monoclinic Zn₃MgO₄ (Cm), (010) facet, thickness t = 4.9 Å by DFT (PBEsol) => E_surf 1.18 J m-2
trigonal HgCd₂S₂Te (P3m1) by r2SCAN meta-GGA => unit-cell parameter a 4.329 Å, unit cell dimension c 10.63 Å, volumetric mass density 5.940 g/cm3, ⟨d_NN⟩ 2.601 Å, min. internuclear distance 2.532 Å
zinc-blende SiSn, (110) facet, hydrogen-terminated film, 8.6 Å thick by DFT-LDA => valence band maximum below the vacuum level 4.56 eV
tetragonal AgAuLa₂Sb₄ (P-4m2), In replacing Ag, 1 out of 4 by MACE-MPA-0 (machine-learned potential) => ΔE_sub 0.59 eV